NaBiZr₂O₆ (R3)
functional: DFT (PBEsol)
formation energy: -2.65 eV per atom

MgNb₂S₆ (P4₂/mnm)
functional: RPBE
remark: doubtful: it includes the strain energy of another functional's geometry
formation energy: -0.76 eV per atom

WSe3 (P21/c)
functional: DFT (PBEsol)
formation energy: -0.07 eV per atom

CuIn (P3m1)
functional: DFT-LDA
remark: doubtful: it includes the strain energy of another functional's geometry
formation energy: 0.22 eV per atom